Within G0W0@r²SCAN, antifluorite sodium monoxide (start: r²SCAN) is found to have a G0W0-corrected r2SCAN minimum direct band gap of 4.56 eV and a smallest vertical gap minus band gap by single-shot GW on r2SCAN orbitals of 0.00 eV.